{"formula": "Ni18MnO20", "sg": "I4/mmm, tetragonal", "xc": "r²SCAN+U", "formation energy [eV per atom]": -1.28}
{"formula": "Rb2Se2O5", "sg": "P1", "xc": "r2SCAN", "formation energy [eV per atom]": -1.34}
{"formula": "α-NaFeO2-type KErSe2", "xc": "r²SCAN+rVV10", "formation energy [eV per atom]": -2.05}
{"formula": "Hg3Se2S", "sg": "Cc, monoclinic", "xc": "r²SCAN+rVV10", "formation energy [eV per atom]": -0.22}
{"formula": "Ca2SBr2", "sg": "P-3m1", "xc": "r2SCAN", "formation energy [eV per atom]": -2.36}
{"formula": "Ruddlesden-Popper Sr2ZrO4", "sg": "I4/mmm", "xc": "r²SCAN+rVV10", "formation energy [eV per atom]": -3.44}
{"formula": "InAl2N3", "sg": "Cmc21", "xc": "HSE06", "formation energy [eV per atom]": -0.91}
{"formula": "Rb2AsS3", "sg": "C2/m", "xc": "r2SCAN", "formation energy [eV per atom]": -0.93}